Calculated properties

Task: estimate the r²SCAN+rVV10 result for wurtzite-type Al$_{0.75}$Sc$_{0.25}$N with zinc substituted on 8.33% and silicon on 8.33% of the cation sites (no applied stress, one SQS realization with cell contents Al$_{28}$Sc$_{12}$Si$_{4}$Zn$_{4}$N$_{48}$).
Answer: effective coordination number (ECN) of Zn 3.9, average bond length l$_{av}$ of Zn 2.039 Å, effective coordination number (ECN) of N 3.6 and average bond length l$_{av}$ of N 1.915 Å

Q: What does r²SCAN+rVV10 give for sphalerite-structure ZnO:Mg (4.17 at.% of cations) (no applied stress, one SQS realization with cell contents Zn$_{46}$Mg$_{2}$O$_{48}$)?
A: The effective coordination number (ECN) of Zn is 4.0, the average bond length l$_{av}$ of Zn is 1.966 Å, the effective coordination number (ECN) of Mg is 4.0, the average bond length l$_{av}$ of Mg is 1.955 Å, the effective coordination number (ECN) of O is 4.0 and the average bond length l$_{av}$ of O is 1.966 Å.

Task: estimate the r²SCAN+rVV10 result for (Zn, F) co-doped rutile TiO$_{2}$ with 1 Zn replacing Ti and 2 F replacing O in 8 formula units (space group C2/m, lowest-energy configuration sampled, fully relaxed at zero pressure) (remark: not checked against measurements).
Answer: ECN of Zn 5.8, greatest distance of any Zn atom from its ideal site 0.00 Å, greatest distance of any O atom from its ideal site 0.08 Å and greatest distance of any F atom from its ideal site 0.15 Å

Q: What does r²SCAN+rVV10 give for sphalerite-structure ZnO:Be (4.17 at.% of cations) (no applied stress, one SQS realization with cell contents Zn$_{46}$Be$_{2}$O$_{48}$)?
A: The effective coordination number (ECN) of Zn is 4.0, the average bond length l$_{av}$ of Zn is 1.964 Å, the effective coordination number (ECN) of Be is 4.0, the average bond length l$_{av}$ of Be is 1.686 Å, the effective coordination number (ECN) of O is 3.9 and the average bond length l$_{av}$ of O is 1.942 Å.

Task: estimate the r²SCAN+rVV10 result for halite-type ZnO with calcium replacing 50% of the host cations (no applied stress, one SQS realization with cell contents Zn$_{24}$Ca$_{24}$O$_{48}$).
Answer: effective coordination number (ECN) of Zn 5.2, average bond length l$_{av}$ of Zn 2.144 Å, effective coordination number (ECN) of Ca 5.9, average bond length l$_{av}$ of Ca 2.322 Å, effective coordination number (ECN) of O 5.3 and average bond length l$_{av}$ of O 2.220 Å

Q: What does r²SCAN+rVV10 give for tetragonal (P42/nmc) Hf0.5Zr0.5O2 with Zn on 9.38% of the cation sites and compensating vacancies on 4.69% of the O sites (stress-free, one quasi-random Zr15Hf14Zn3O61 cell) (remark: the tetragonal cell is distorted, and is tetragonal only on average)?
A: The effective coordination number (ECN) of Zn is 4.1, the average bond length l$_{av}$ of Zn is 2.014 Å, the effective coordination number (ECN) of Hf is 6.6, the average bond length l$_{av}$ of Hf is 2.129 Å, the effective coordination number (ECN) of Zr is 6.6 and the average bond length l$_{av}$ of Zr is 2.143 Å.

Task: estimate the r²SCAN+rVV10 result for wurtzite ZnO with Na on 4.17% of the cation sites and Ga on 4.17% of the cation sites (stress-free, one quasi-random Zn44Na2Ga2O48 cell).
Answer: effective coordination number (ECN) of Zn 4.0, average bond length l$_{av}$ of Zn 1.966 Å, effective coordination number (ECN) of Na 4.0, average bond length l$_{av}$ of Na 2.187 Å, effective coordination number (ECN) of Ga 4.0 and average bond length l$_{av}$ of Ga 1.864 Å

Task: estimate the r²SCAN+rVV10 result for zinc blende Zn0.67Mg0.33O with Y on 4.17% of the cation sites and compensating vacancies on 2.08% of the cation sites (stress-free, one quasi-random Zn29Mg16Y2O48 cell).
Answer: effective coordination number (ECN) of Zn 4.0, average bond length l$_{av}$ of Zn 1.972 Å, effective coordination number (ECN) of Mg 4.0, average bond length l$_{av}$ of Mg 1.960 Å, effective coordination number (ECN) of Y 4.3 and average bond length l$_{av}$ of Y 2.179 Å

Task: estimate the r²SCAN+rVV10 result for layered hexagonal ZnO doped with 16.7 cat% Mg, held flat (film constrained in plane to the (0001) net of the wurtzite phase, equibiaxial strain -2%, alloy modeled by one Zn$_{40}$Mg$_{8}$O$_{48}$ SQS).
Answer: effective coordination number (ECN) of Zn 3.2, average bond length l$_{av}$ of Zn 1.861 Å, effective coordination number (ECN) of Mg 4.2, average bond length l$_{av}$ of Mg 1.926 Å, effective coordination number (ECN) of O 3.3 and average bond length l$_{av}$ of O 1.869 Å

Q: What does r²SCAN+rVV10 give for zinc blende Zn0.67Mg0.33O with uncompensated vacancies on 2.08% of the O sites (no applied stress, one SQS realization with cell contents Zn$_{32}$Mg$_{16}$O$_{47}$)?
A: The effective coordination number (ECN) of Zn is 3.9, the average bond length l$_{av}$ of Zn is 1.971 Å, the effective coordination number (ECN) of Mg is 4.0, the average bond length l$_{av}$ of Mg is 1.958 Å, the effective coordination number (ECN) of O is 4.0 and the average bond length l$_{av}$ of O is 1.966 Å.

Q: What does r²SCAN+rVV10 give for wz-Zn$_{0.67}$Mg$_{0.33}$O with La and compensating vacancies on 8.33% and 4.17% of the cation lattice sites, respectively (no applied stress, one SQS realization with cell contents Zn$_{26}$Mg$_{16}$La$_{4}$O$_{48}$)?
A: The effective coordination number (ECN) of Zn is 4.0, the average bond length l$_{av}$ of Zn is 1.975 Å, the effective coordination number (ECN) of Mg is 4.1, the average bond length l$_{av}$ of Mg is 1.980 Å, the effective coordination number (ECN) of La is 4.4 and the average bond length l$_{av}$ of La is 2.337 Å.

Q: What does r²SCAN+rVV10 give for wz-ZnO with Ge and compensating vacancies on 4.17% and 4.17% of the cation lattice sites, respectively (no applied stress, one SQS realization with cell contents Zn$_{44}$Ge$_{2}$O$_{48}$)?
A: The effective coordination number (ECN) of Zn is 3.9, the average bond length l$_{av}$ of Zn is 1.963 Å, the effective coordination number (ECN) of Ge is 3.9, the average bond length l$_{av}$ of Ge is 1.771 Å, the effective coordination number (ECN) of O is 3.7 and the average bond length l$_{av}$ of O is 1.948 Å.